Calculated properties

Within rev-vdW-DF2, Sc2GeSb2Se7 (P-3m1) ((0001) in-plane biaxial strain of +1.5%) (remark: doubtful) is found to have a reciprocal of the direction-averaged inverse hole effective mass of 0.771 m₀.

Ga2TeSe (P3m1) was studied in PBE+D3(BJ) (remark: doubtful: the gap is so narrow that the bands may be inverted), where its reciprocal of the direction-averaged inverse hole effective mass equals 0.092 m₀.

Within r2SCAN meta-GGA, Zr3HfO8 (C222) (+3% equibiaxial strain in (100), other strain components zero) (remark: doubtful) is found to have a reciprocal of the direction-averaged inverse hole effective mass of 1.269 m₀.

A 2D form of HgPbSe2 (biaxial strain ε∥ = -0.75%) was studied in GLLB-SC, where its reciprocal of the direction-averaged inverse hole effective mass equals 0.135 m₀.

Within rev-vdW-DF2, ZrHfCl8 (P2) ((001) in-plane biaxial strain of +3%) (remark: doubtful) is found to have a reciprocal of the direction-averaged inverse hole effective mass of 2.194 m₀.

Within GLLB-SC, SnGeSeTe (Pmn2_1) (under uniaxial strain of +1.5% in the [100] direction) is found to have a reciprocal of the direction-averaged inverse hole effective mass of 0.195 m₀.

ZnCd2MgS4 (P3m1) (uniaxially strained by +2% along [1-100], zero transverse strain) was studied in r2SCAN meta-GGA, where its reciprocal of the direction-averaged inverse hole effective mass equals 0.531 m₀, its E_strain equals 2.256 meV per atom and its stress along the uniaxial loading direction (positive for tension) equals 1.760 GPa.

Within DFT (PBEsol), MgZn4S5 (R3m) is found to have a reciprocal of the direction-averaged inverse hole effective mass of 0.438 m₀.

AlGa2P2As (P3m1) was studied in r2SCAN meta-GGA, where its reciprocal of the direction-averaged inverse hole effective mass equals 0.220 m₀.

Within DFT-LDA, wurtzite aluminium nitride (P6_3mc) (uniaxially strained by +1.6% along [0001], zero transverse strain) is found to have a reciprocal of the direction-averaged inverse hole effective mass of 0.746 m₀, an E_strain of 2.796 meV per atom and a stress along the uniaxial loading direction (positive for tension) of 5.928 GPa.

Ti2PbSrO6 (P4/mmm) (under uniaxial strain of -3% in the [001] direction) was studied in WC (remark: doubtful), where its reciprocal of the direction-averaged inverse hole effective mass equals 1.628 m₀.

Within DFT (PBEsol), Li2AgNaH8N4 (C2) (under uniaxial strain of +1.2% in the [001] direction) is found to have a reciprocal of the direction-averaged inverse hole effective mass of 1.732 m₀, an E_strain of 0.008 meV per atom and a stress along the uniaxial loading direction (positive for tension) of 0.270 GPa.

Within GLLB-SC, cubic perovskite RbPbCl3 (Pm-3m) (at 0.5 GPa) is found to have a reciprocal of the direction-averaged inverse hole effective mass of 0.218 m₀.

Within DFT (PBE), MnAg2GeS4 (I-42m) (remark: not the ground state) is found to have a reciprocal of the direction-averaged inverse hole effective mass of 0.675 m₀ and a max. atomic spin moment ms of 4.610 Bohr magnetons.

Within PBEsol+D3(BJ), alpha-quartz silicon dioxide (P3_221) ((0001) in-plane biaxial strain of -1.2%) (remark: doubtful) is found to have a reciprocal of the direction-averaged inverse hole effective mass of 3.136 m₀.

ScBN2 (R3) was studied in PBE+D3(BJ), where its reciprocal of the direction-averaged inverse hole effective mass equals 1.742 m₀.